Computed values

According to r2SCAN+rVV10, t-Hf0.5Zr0.5O2:Tm (P42/nmc) with 18.8% Tm on the cation sublattice and 4.69% charge-compensating V_O on the O sublattice (zero stress, one Hf13Zr13Tm6O61 special quasirandom structure (SQS)) (remark: this method missed its lab check; nearer to cubic than to tetragonal) has a mean static dielectric constant at fixed strain of 32.8, a smallest principal component of the clamped static dielectric tensor of 27.6, an intermediate principal static dielectric constant at constant strain of 31.8 and a greatest principal value of the static relative permittivity tensor at zero strain change of 38.9.